Computed values

Calculations on interstitial C in monoclinic HfO2 (P21/c) (net spin 1 μB at charge +3 and 0 μB at charge +2, in a metastable form at charge +2) with HISS (remark: one charge is never the lowest (negative U); such barriers missed their lab check, and real ones can be far lower) yield a classical capture barrier from the configuration-coordinate curves (electron capture at charge +3) of 0.46 eV and a Marcus capture barrier (electron capture at charge +3) of 0.30 eV.